{"compound": "Si3Ge (space group P-4m2) in which Ga replaces 1.56% of the Ge atoms (1.9×10²⁰ cm⁻³)", "system": "ordered alloy, neutral dopants in a periodic supercell, undoped r2SCAN lattice parameters", "method": "r2SCAN meta-GGA", "remark": "not checked against measurements", "mean stress-free linear lattice strain [%]": 0.002, "lattice strain Δc/c₀ at zero stress [%]": 0.016, "basal-plane strain upon cell relaxation [%]": -0.005, "lattice strain Δa/a0 normalised by the number of dopant atoms per unit volume [Å^3]": 0.12, "calculated lattice-strain component of ΔEg upon doping [eV]": -0.001}
{"compound": "BAs (F-43m) with Si on 1.56% of the B sites (5.7×10²⁰ cm⁻³)", "system": "periodic array of neutral dopants, at the undoped r2SCAN lattice", "method": "r2SCAN meta-GGA", "remark": "not checked against measurements", "mean stress-free linear lattice strain [%]": 0.249, "lattice strain Δa/a0 normalised by the number of dopant atoms per unit volume [Å^3]": 4.36, "calculated lattice-strain component of ΔEg upon doping [eV]": 0.008}
{"compound": "Ca-doped InAs (F-43m, 6.25% of In sites substituted, 1.1×10²¹ cm⁻³)", "system": "periodic impurities in the neutral charge state, lattice vectors from r2SCAN+rVV10 before doping", "method": "r2SCAN meta-GGA", "remark": "not checked against measurements", "mean stress-free linear lattice strain [%]": 0.479, "lattice strain Δa/a0 normalised by the number of dopant atoms per unit volume [Å^3]": 4.31, "calculated lattice-strain component of ΔEg upon doping [eV]": -0.079}